Calculated properties

| Formula | System | Theory | E_strain [meV per atom] | Average in-plane normal stress (+ tensile, − compressive) [GPa] |
|---|---|---|---|---|
| cubic quadruple perovskite Mn₇SrO₁₂ | (001) in-plane biaxial strain of -1% | SevenNet-0 (machine-learned potential) | 0.831 | -1.255 |